Simulation summary

When YSc2F9 (No. 164) is calculated with PET-MAD-S 1.6+D3(BJ) (machine-learned potential), the cell volume per atom is 17.6 Å3/atom. When substitutional Sb on the Re site in CsGaRe2O6 (No. 123) (substitution level 1/6) is calculated with GGA-PBEsol (remark: doubtful), the ΔE_sub is 0.10 eV.